Calculated properties

With rev-vdW-DF2, we obtain for flake-C13 adsorbed on Ir(211) (flake-C13: three fused rings of six bare carbon atoms, around one that they share) a minimum bond length from adsorbed-species carbon to surface iridium of 1.99 angstrom and a length of the longest C-C bond within the adsorbed species of 1.48 angstrom.
Calculations on Al/Ir-terminated IrAl(110) with adsorbed CH2CCCHCHCHCC with rev-vdW-DF2 yield a minimum bond length from adsorbed-species carbon to surface iridium of 1.95 angstrom, a minimum bond length from adsorbed-species carbon to surface aluminum of 2.21 angstrom and a length of the longest C-C bond within the adsorbed species of 1.46 angstrom.